Calculated properties

According to PET-OMat-S (machine-learned potential), Hf3C2 (space group #127) has a formation energy of -0.3 eV per atom.
At the GGA-PBEsol level, MgZnSe2 (space group P4/mmm) shows an elastic Debye temperature of 339.2 K.